First-principles data

According to ωB97M-V//PBE0-D3(BJ), the gas-phase reaction SeMe(OSiMe3) → SeMe + OSiMe3 (remark: not checked against measurements) has a ΔH_diss(298 K) of the bond of 269.8 kJ mol⁻¹, a Gibbs free energy of reaction at 298 K and 1 bar of 220 kJ mol⁻¹, a Gibbs free energy of reaction at 500 K and 1 bar of 184 kJ mol⁻¹ and a Gibbs free energy of reaction at 700 K and 1 bar of 149 kJ mol⁻¹.

At the PBE0-D3(BJ) level, the gas-phase reaction GeH2I2 → GeH2I + I shows a ΔH_diss(298 K) of the bond of 260.9 kJ mol⁻¹ and an entropy of reaction at 298 K and 1 bar of 138 J/(mol K).

At the PBE0-D3(BJ) level, the gas-phase reaction Ge(OH)3 → Ge(OH)2 + OH (remark: not checked against measurements) shows a ΔH_diss(298 K) of the bond of 204.0 kJ mol⁻¹ and an entropy of reaction at 298 K and 1 bar of 126 J/(mol K).

At the r2SCAN-D4//PBE0-D3(BJ) level, the gas-phase reaction Bi(NH2)3 → Bi(NH2)2 + NH2 (remark: not checked against measurements) shows a ΔH_diss(298 K) of the bond of 231.9 kJ mol⁻¹.